Compound & Space group & System & experimental value & Theory & Remark & Average electron effective mass [mₑ] \\
\hline
Pt4SeS7 & - & sheet, +2% biaxial strain in its plane & - & r2SCAN & - & 0.56 \\
Na2TaNbO6 & Fm-3m & - & - & PBE & doubtful & 0.41 \\
MgCdCu$_{4}$Si$_{2}$Se$_{8}$ & Pm & (001) biaxial strain, ε = -2% & - & PBEsol & - & 0.10 \\
Al4GaN5 & R3m & - & - & PBEsol & - & 0.38 \\
GeBi4Te7 & P-3m1 & - & electron mass = 0.27 m_e (298 K, conductivity mass, strongly degenerate n-type, plasma-edge reflectivity) & r2SCAN & - & 0.13 \\
KYSn$_{2}$O$_{6}$ & Amm2 & at 7.5 GPa & - & r2SCAN & - & 0.27 \\
SnSi2O6 & C2 & -2.4% biaxial strain in the (001) plane, other dimensions held & - & revTPSS & - & 0.55 \\
Cd$_{3}$SiO$_{5}$ & P4/nmm & (001) biaxial strain, ε = +0.5% & - & PBEsol & - & 0.24 \\
ordered SnSe$_{1.25}$S$_{0.75}$ & Cm & uniaxially strained by +4.5% along [001] & - & r2SCAN+D3(BJ) & doubtful & 0.46 \\
Ba2TiSnO6 & P4/mmm & on the lattice of Sr2TiSnO6 & - & PBEsol & doubtful & 0.62 \\
La2Sn2O7 & Fd-3m & - & - & PBEsol & - & 0.35 \\
Ag$_{2}$InGaS$_{4}$ & I-4 & [001], [100] shear strain component = +5.4% & - & PBE & - & 0.11 \\
ordered In$_{0.75}$Al$_{0.25}$P & P-43m & (001) biaxial strain, ε = +1.2% & - & PBE & - & 0.08 \\
ordered Ge$_{0.5}$Si$_{0.5}$O$_{2}$ & Cmmm & - & - & PBEsol & - & 0.31 \\
SrAl$_{2}$TiO$_{6}$ & R32 & - & - & PBE+U & - & 1.22 \\
1T-HfS$_{2}$ & - & +3% equibiaxial strain in (0001), other strain components zero & - & r2SCAN & - & 0.75 \\